Within r2SCAN meta-GGA, trigonal Y$_{2}$ThO$_{4}$F$_{2}$ (P$\bar{3}$m1, #164) is found to have a density of 6.89 g/cm³, an energy above competing phases of 16 meV/atom and a cohesive energy of 7.22 eV/atom.
Within r²SCAN+rVV10, rhombohedral LaAgO$_{2}$ (R$\bar{3}$m, #166) is found to have a density of 6.02 g/cm³, an energy above competing phases of 63 meV/atom and a cohesive energy of 5.65 eV/atom.
Within r²SCAN+rVV10, triclinic VTcCl$_{6}$ (P1, #1) is found to have a density of 3.40 g/cm³, an energy above competing phases of -39 meV/atom and a cohesive energy of 3.81 eV/atom.
Within DFT (PBE), tetragonal La$_{5}$Pt$_{3}$ (I4/mcm, #140) is found to have a density of 9.50 g/cm³, an energy above competing phases of 64 meV/atom, a cohesive energy of 5.58 eV/atom and a states at Fermi level of 1.24 per eV per atom.
Within r2SCAN meta-GGA, cubic Mn$_{3}$GeN (Pm$\bar{3}$m, #221) is found to have a density of 6.51 g/cm³, a cohesive energy of 4.04 eV/atom and a states at Fermi level of 0.426 per eV per atom.
Within r²SCAN+U, triclinic Ag$_{5}$Mn$_{4}$O$_{10}$ (P1, #1) is found to have a density of 6.52 g/cm³.
tetragonal SmPd6In (I4/mmm) was studied in r2SCAN meta-GGA, where its density equals 11.12 g/cm³, its energy above competing phases equals 5 meV/atom and its states at Fermi level equals 0.25 per eV per atom.
Within r²SCAN+rVV10, Sr2LaInSe4 (Cmmm) is found to have a density of 5.00 g/cm³, an energy above competing phases of 65 meV/atom and a cohesive energy of 4.64 eV/atom.
tetragonal K$_{2}$Na$_{2}$SiSe$_{4}$ (P$\bar{4}$, #81) was studied in r²SCAN+rVV10, where its density equals 3.04 g/cm³, its energy above competing phases equals 58 meV/atom and its cohesive energy equals 3.34 eV/atom.
Within r²SCAN+rVV10, orthorhombic manganese(III) oxide hydroxide (Pna2$_{1}$, #33) is found to have a density of 4.50 g/cm³, an energy above competing phases of 36 meV/atom and a cohesive energy of 4.59 eV/atom. In the lab, MnO(OH) (manganite, P21/c) shows a density of 4.33 g/cm³ (from specific gravity).
Th2Co15Zn2 (R-3m) was studied in r2SCAN meta-GGA, where its density equals 9.81 g/cm³, its energy above competing phases equals 27 meV/atom, its cohesive energy equals 4.57 eV/atom and its states at Fermi level equals 0.65 per eV per atom.
cubic MgMnCd$_{2}$ (Fm$\bar{3}$m, #225) was studied in r2SCAN meta-GGA, where its density equals 6.62 g/cm³, its cohesive energy equals 1.79 eV/atom and its states at Fermi level equals 0.304 per eV per atom.